Computed values

We ran PBEsol on HSE06 geometries on the Ru interstitial in monoclinic hafnium(IV) oxide (space group P2_1/c, #14) (charge +2, spin 1, about Ci symmetry, nucleus: Hf with 7 O at 2.02 to 2.29 Å, 4.73 Å from the atom with the most spin, mean of 2 alike) (remark: hardly checked against measurements for such a metal; the ground state is unsure; the isotropic part lacks core polarization) and found that its ¹⁷⁷Hf isotropic hyperfine parameter a_iso is 4.56 MHz and its axial hyperfine constant b of hafnium-177 with A∥ = a + 2b is 0.70 MHz.